DFT results

tetragonal ordered FeGa0.2Al0.8 (P4/mmm), (110) face, d_slab = 4.0 Å
functional: PBEsol+DMFT
largest paramagnetic-state d-shell local moment at long times: 1.704 μB
largest unscreened (instantaneous) d-shell local moment: 2.261 μB
m*/m_band: 3.871

orthorhombic perovskite calcium ruthenium trioxide
functional: PBEsol+DMFT
largest paramagnetic-state d-shell local moment at long times: 1.317 μB
largest unscreened (instantaneous) d-shell local moment: 1.905 μB
m*/m_band: 2.871